DFT results

At the r2SCAN meta-GGA level, Ga2ZnSrS5 (P1, No. 1) shows a theoretical least direct gap of 1.39 eV.
At the HSE06 hybrid DFT level, Be4MgCaP4 (P-3m1, No. 164) shows a theoretical least direct gap of 2.33 eV.
According to r2SCAN meta-GGA, MgCu2O4 (Fd-3m, No. 227) has a theoretical least direct gap of 1.41 eV.
At the HSE06 hybrid DFT level, Li8TeCl6 (Fm-3m, No. 225) shows a theoretical least direct gap of 2.22 eV and a theoretical band gap with spin-orbit coupling of 2.01 eV.
At the HSEsol level, InAgBaP2 (I-4m2, No. 119) shows a theoretical least direct gap of 0.84 eV, a theoretical band gap with spin-orbit coupling of 0.56 eV, a density of 6.05 g/cm³ and an energy above competing phases of 61 meV/atom.
According to r2SCAN+rVV10, Mg5SiP2 (C2/c, No. 15) has a theoretical least direct gap of 1.01 eV.
At the HSE06 hybrid DFT level, rhombohedral aluminium carbide shows a theoretical least direct gap of 2.89 eV.
At the r2SCAN+rVV10 level, BeZnTe2 (P-4m2, No. 115) shows a theoretical least direct gap of 2.39 eV.